Calculated properties

| Formula | Case | Method | Remark | E(separated products) − E(separated reactants) [eV] |
|---|---|---|---|---|
| amorphous HfO₂ with 6.7 OH/nm² | reaction [C6H6N]* + InMe3 → Me* + [C6H6N]InMe2 (InMe3 = trimethylindium) at a full inhibitor layer of aniline (bound by aniline + OH* → C6H6N* + H2O; 4.2 per nm²), less one molecule per cell,, slab cell with a surface area of 1.19 nm² | HSE06-D3(BJ)//r2SCAN+rVV10 | not checked against measurements; one patch of a glass that a learned potential made | 1.15 |